Simulation summary

r2SCAN+rVV10 run on Q³ α-cristobalite SiO₂(101) surface (4.9 SiOH nm⁻²), band of the bend of OH bonded to Si (mixed with the motion of the slab's own bonds; the 3rd highest in wavenumber of 3 such; one mode per cell) at the reacting site after the step Ge-O-H* + HfCl4 → Ge-O-HfCl3* + HCl (earlier: GeCl4 binds at O-H and loses Cl as HCl, then H2O replaces the grafted group's Cl with OH, releasing HCl (three times)), 1.6 nm² cell (remark: such values missed their lab check in r2SCAN+rVV10; the product may have lower forms; less sure, as it couples to atoms that were held) finished: harmonic wavenumber = 863 cm-1
rev-vdW-DF2//r2SCAN+rVV10 run on hydroxylated HfO₂(1̄11) of the monoclinic phase, with 2.3 terminal and 2.3 bridging OH groups and 2.3 H₂O per nm², reaction O-H* + HfCl4 → O-HfCl3* + HCl (first ligand exchange), 1.31 nm² cell (remark: not checked against measurements) finished: reaction energy (from the separated reactants to the separated products, at the best site found) = -1.62 eV